Task: estimate the r2SCAN molecular dynamics result for one impact of a neutral 50 eV Ar atom on bare α-quartz SiO2(0001), closed by siloxane bridges (incident along the normal, aimed at a point 0.1 Å from the highest Si atom, on a line that passes 1.57 Å from O at the top and 1.51 Å from O 0.1 Å below the top, slab at 0 K, at the moment of the greatest force on the projectile) (remark: one trajectory, not a mean).
Answer: force on the bombarding species 90.0 eV/Å, distance from the impinging particle to its closest silicon neighbor 1.35 angstrom, projectile position along the inward surface normal, with the highest host atom as zero -0.58 angstrom and projectile KE 9.52 eV

Task: estimate the HSE06 on r2SCAN geometries result for an O atom (bonded to 2 In and 1 Ga; 3.46 Å from the defect) at interstitial H (charge -1; as a hydroxyl; nearest metals Ga at 2.3 Å, In at 2.3 Å, In at 2.6 Å, In at 2.9 Å and Ga at 2.9 Å) in amorphous InGaZnO_x (In/Ga/Zn molar ratio 3/2/1) (remark: such values missed their lab check; a learned potential made the glass; it may ionize in a larger cell; metals trap two of the electrons, and in HSE06 such forms are almost never as stable as charge +1).
Answer: C_Q(¹⁷O) 5.06 MHz

Task: estimate the B3LYP-D4/C-PCM with no outer waters result for aqueous-phase [Cu(C<sub>7</sub>H<sub>6</sub>N<sub>2</sub>)(H<sub>2</sub>O)<sub>5</sub>]2+ (octahedral, doublet, ligand bound by 1 ring N, protonated at ring N; ligand, in any protonation state: benzimidazole).
Answer: Cu–N(ring) distance 1.958 angstrom, distance from Cu to the nearest coordinated water oxygen 2.019 angstrom and longest Cu–O(H2O) bond 2.318 angstrom

Task: estimate the HSE06-D3(BJ)//r2SCAN+rVV10 result for the etch step (*Si)2SiCl2 + Br(g) → (*Si)SiBrCl2 + *Si• (Br• breaking the Si-Si back bond; once the site has reacted with 1 Cl2) on Si(100)-(2×1), with one Cl on each dimer atom (1.18 nm² cell) (remark: this method missed its lab check on barriers; includes the strain of a crowded layer; semilocal DFT tends to lower or remove radicals' barriers; the path was followed in a higher electronic state; without the halogen atom's spin-orbit coupling).
Answer: energy of the transition state relative to the isolated reactants -0.07 eV

Task: estimate the PBEsol on HSE06 geometries result for C on O's site next to C on O's site in monoclinic ZrO2 (P21/c) (charge -1, spin 1/2, on the O site with 4 Zr at a mean 2.21 Å and the O site with 3 Zr at a mean 2.09 Å, about C1 symmetry) (remark: this charge is never the stable one).
Answer: total spin-up minus spin-down population of the C atoms 0.49 electrons, total spin-up minus spin-down population of the O atoms 0.18 electrons and total spin-up minus spin-down population of the Zr atoms 0.33 electrons

Task: estimate the result of a mean-field microkinetic model on rev-vdW-DF2 (worse than guessing on published processes) for Mo<sub>5</sub>Si<sub>3</sub> thermal ALD with alternating MoOCl<sub>4</sub> and SiH<sub>3</sub>Cl pulses, MoOCl<sub>4</sub> first, on Si-terminated Mo<sub>5</sub>Si<sub>3</sub>(110) (doses: 10 Pa for 2 s then 100 Pa for 10 s, with 5 s purges) (remark: this model missed its lab check; saturation is unsure, as dense layers rebuild the surface; no growth of Mo5Si3, with solid SiO2 favoured; that may be false, as this functional puts deposition too far uphill).
Answer: net growth per cycle (GPC) of Mo at 100 °C 0.00 atoms/nm², net growth per cycle (GPC) of Si at 100 °C 0.00 atoms/nm², net growth per cycle (GPC) of Mo at 200 °C 0.00 atoms/nm², net growth per cycle (GPC) of Si at 200 °C 0.00 atoms/nm², net growth per cycle (GPC) of Mo at 300 °C 0.00 atoms/nm² and net growth per cycle (GPC) of Si at 300 °C 0.00 atoms/nm²

Task: estimate the HSE06 on r2SCAN+rVV10 geometries result for a bilayer of GaSe-type Ga2SSe (Se-Ga-Ga-S from the bottom) on PtSe2 in AbC AbbA stacking (sites lettered from the bottom, anions in capitals, strained to a common lattice) (remark: not checked against measurements).
Answer: VBM relative to the vacuum level above (at 0.21 of the way from Γ to K) -6.056 eV, projected weight of the highest-energy valence band state on layer 1 from the bottom 61 %, projected weight of the highest-energy valence band state on layer 2 from the bottom 39 %, energy of the conduction band bottom at 0.44 of the Γ-to-M distance, measured from the vacuum level above -4.192 eV, layer 1 character of the conduction-band minimum (bottom layer = 1) 96 % and layer 2 character of the conduction-band minimum (bottom layer = 1) 4 %

Task: estimate the r2SCAN on r2SCAN+rVV10 geometries result for a freestanding (001)-oriented monoclinic ZrO<sub>2</sub> (P21/c) thin film with a thickness of 6 cation layers (2×1 cell, bare, doped with 2 La for Zr and 1 O vacancy per 54 Å² cell, dopants in the outermost cation layer) (remark: not checked against measurements; includes a lasting rearrangement of the host).
Answer: ΔE<sub>sol</sub>(La) (hex. La<sub>2</sub>O<sub>3</sub> in, monoclinic ZrO<sub>2</sub> out) -0.645 eV per La and dopant-induced shift in the vacuum-level step ΔE<sub>vac</sub> (dopant side minus far side) -2.12 eV

Task: estimate the PW6B95-D3(BJ)//ωB97X-D3(BJ) result for the gas-phase ligand exchange Mo((CH3)3CN)2(N(CH3)2)2 + AlH(CH3)2 → MoH((CH3)3CN)2(N(CH3)2) + Al(N(CH3)2)(CH3)2 (remark: not checked against measurements).
Answer: enthalpy change of the reaction at 298 K -39.9 kJ/mol

Task: estimate the optB88-vdW//rev-vdW-DF2 result for SiH<sub>3</sub>SiH<sub>2</sub> adsorbed on Si-terminated CoSi<sub>2</sub>(111) precovered with 2.7 (Cp) per nm² (1.49 nm² cell) (remark: the same calculation in rev-vdW-DF2 missed its lab check on clean surfaces; the layer rearranges into a higher form than its reference, and a lower one may exist; a bond is so stretched that an adsorbate may be little more than its pieces; the search may have missed a lower arrangement of the layer; the clean surface was searched harder than the layer; the clean surface's cell may differ in width).
Answer: ΔΔE_ads vs. clean surface (positive = weaker binding) 0.23 eV

Task: estimate the PBEsol on r2SCAN geometries result for substitutional zinc in Ti (P6<sub>3</sub>/mmc) (remark: not checked against measurements).
Answer: solution energy of Zn relative to bulk Zn -0.31 eV

Task: estimate the RPBE-D3//r2SCAN+rVV10 result for dicobalt hexacarbonyl tert-butylacetylene adsorbed on bare GaAs(110) (coverage 0.74 per nm², intact) (remark: the same calculation in r2SCAN+rVV10 missed its lab check).
Answer: E<sub>slab</sub>+ads − E<sub>slab</sub> − E<sub>ads</sub>,free -0.75 eV